Simulation summary

Formula & Symmetry & Functional & Result \\
\hline
Al₄Ga₂Ba₃ & P6̄m2, hexagonal & DFT-r2SCAN & resistivity times mean free path along worst axis 313 ×10⁻¹⁶ Ω m²; spin polarisation of current 14 % \\
PdHf₃ & P4/mmm, tetragonal & DFT-r2SCAN & resistivity times mean free path along worst axis 12.8 ×10⁻¹⁶ Ω m² \\
Zn₁₁CaGe & C2/m, monoclinic & DFT-r2SCAN & resistivity times mean free path along worst axis 18.7 ×10⁻¹⁶ Ω m² \\
Bi₃Ca₇N₂ & I4/mmm, tetragonal & r²SCAN+rVV10 & resistivity times mean free path along worst axis 97.5 ×10⁻¹⁶ Ω m² \\
Ga₈AuMg₂ & P4/mmm, tetragonal & DFT-r2SCAN & resistivity times mean free path along worst axis 11.3 ×10⁻¹⁶ Ω m² \\
GaZn₂Sr₂ & C2/m, monoclinic & DFT-r2SCAN & resistivity times mean free path along worst axis 47.2 ×10⁻¹⁶ Ω m²; spin polarisation of current 7 % \\
PtNb₂Si₂ & C2/m, monoclinic & DFT-r2SCAN & resistivity times mean free path along worst axis 64.7 ×10⁻¹⁶ Ω m² \\
AuPd₂W & P4/mmm, tetragonal & DFT-r2SCAN & resistivity times mean free path along worst axis 13.1 ×10⁻¹⁶ Ω m² \\
AlAu₃Ca₃ & C2/m, monoclinic & DFT-r2SCAN & resistivity times mean free path along worst axis 38.5 ×10⁻¹⁶ Ω m² \\
Y2Al3Ge & Pmm2 & DFT-r2SCAN & resistivity times mean free path along worst axis 29.7 ×10⁻¹⁶ Ω m² \\
AuCu₄Pd₁₅ & P4/mmm, tetragonal & DFT-r2SCAN & resistivity times mean free path along worst axis 8.13 ×10⁻¹⁶ Ω m² \\
Al₂CuNi₄ & P2₁/m, monoclinic & DFT-r2SCAN & resistivity times mean free path along worst axis 10.8 ×10⁻¹⁶ Ω m² \\
Fe2NiIr5 & I4/mmm & DFT-r2SCAN & resistivity times mean free path along worst axis 19.1 ×10⁻¹⁶ Ω m² \\
InGe₂SbTe₅ & P3m1, trigonal & r²SCAN+rVV10 & resistivity times mean free path along worst axis 64.1 ×10⁻¹⁶ Ω m² \\
CuPdCa₂Sb₂ & P6̄m2, hexagonal & DFT-r2SCAN & resistivity times mean free path along worst axis 235 ×10⁻¹⁶ Ω m² \\
Ga₂Ca₃ & Immm, orthorhombic & DFT-r2SCAN & resistivity times mean free path along worst axis 35.4 ×10⁻¹⁶ Ω m² \\